## (101) surface of α-cristobalite SiO₂ with a single-silanol density of 4.9 nm⁻², C atom (in C8H20HfN2; bonded to 2 H, N and C; C-N 1.47 Å, C-C 1.53 Å; one of 3 alike) of the adsorbed product of the step O-Hf(NEt2)3* + H → O-Hf(NEt2)2* + HNEt2 (earlier: Hf(NEt2)4 binds at O-H and loses NEt2 as HNEt2), coverage 0.61 per nm²
r²SCAN ΔSCF on r²SCAN+rVV10 geometries results
remark: its lab check passed, but had no case like this; the product may have lower forms
core-level C 1s binding energy (from the vacuum level of the adsorbate-free surface, calibrated to one measured line): 290.49 eV

## (-111)-oriented monoclinic HfO₂ after surface hydroxylation (2.3 × 10¹⁴ terminal and 2.3 × 10¹⁴ bridging OH groups/cm²), C atom (in C9H23HfN3; bonded to 2 H, N and C; one of 2 alike) of the adsorbed product of the step O-Hf(NEtMe)3* + O → O-Hf(NEtMe)2(NMeCHMe)* + OH (earlier: Hf(NEtMe)4 binds at O-H and loses NEtMe as HNEtMe), coverage 0.76 per nm²
r²SCAN ΔSCF on r²SCAN+rVV10 geometries results
remark: its lab check passed, but had no case like this; the product may have lower forms
core-level C 1s binding energy (from the vacuum level of the adsorbate-free surface, calibrated to one measured line): 290.37 eV

## Si(100)-(2×1) slab with one OH at the same end of every dimer in a row and one H at the opposite end, C atom (in a molecule with no bond to the surface; bonded to 3 H and N; one of 6 alike) of intact adsorbed HfCp(NMe2)3, coverage 0.85 per nm²
r²SCAN ΔSCF on r²SCAN+rVV10 geometries results
remark: its lab check passed, but had no case like this; the surface is metastable, as it has a lower form
core-level C 1s binding energy (from the vacuum level of the adsorbate-free surface, calibrated to one measured line): 290.40 eV

## bare β-Si3N4(0001), C atom (bonded to 2 H, N and C; C-N 1.52 Å, C-C 1.52 Å; one of 3 alike) of intact adsorbed SiH2(NEt2)2, coverage 0.67 per nm²
HSE06 ΔSCF on r²SCAN+rVV10 geometries results
remark: its lab check passed, but had no case like this; the surface is metastable, as it has a lower form; partly dissociated, with a bond stretched by over 18%; at best metastable, as a reacted form is lower
core-level C 1s binding energy (from the vacuum level of the adsorbate-free surface, calibrated to one measured line): 291.52 eV

## bare cubic TaN(100), distorted, C atom (bonded to N and 3 C; one of 2 alike) of intact adsorbed SiH2(NHtBu)2, coverage 0.65 per nm²
r²SCAN ΔSCF on r²SCAN+rVV10 geometries results
remark: its lab check passed, but had no case like this; the thin slab distorts; the surface is metastable, as it has a lower form; the slab is probably too thin, so it may be 0.4 eV off; the hole is probably overscreened in this small cell
core-level C 1s binding energy (from the Fermi level, calibrated to one measured line): 287.63 eV

## fluorinated (101) surface of anatase TiO₂ carrying 5.2 terminal (singly bonded) and 5.2 bridging F per nm², C atom (bonded to 2 O and C) of intact adsorbed acetic acid, coverage 0.86 per nm²
HSE06 ΔSCF on r²SCAN+rVV10 geometries results
remark: its lab check passed, but had no case like this; less sure, as electrons probably drifted into a level that the hole pulls down
core-level C 1s binding energy (from the vacuum level of the adsorbate-free surface, calibrated to one measured line): 296.34 eV